{"formula": "Si0.5Ge0.5(100)-2×1 with 1 ML of H (one on every dimer atom)", "case": "surface Ge atom (bonded to H, Si and Ge, and to S of the adsorbate; 0.1 Å below the adsorbate-free surface's top heavy atom) beside reacted SF4 (split into F3S (on Ge) and F (on Si)), surface coverage 0.82 nm⁻²", "xc": "PBEsol ΔSCF on r2SCAN+rVV10 geometries", "remark": "its lab check passed, but had no case like this; one random arrangement of the alloy; a 3p hole stands in for the 3d one; other products may be lower", "E_B(Ge 3d5/2) (adsorbate-free surface E_vac = 0, calibrated to one experimental line) [eV]": 34.24, "Ge 3d5/2 BE shift from the substrate signal [eV]": 0.55}